First-principles data

r2SCAN+U gives Sr8Fe8O23 (I4/mmm, No. 139) a bulk modulus of 157 GPa.
r2SCAN+rVV10 predicts that hexagonal Sm(OH)3 has a shear elastic modulus of 30 GPa and a Young's modulus E of 80 GPa.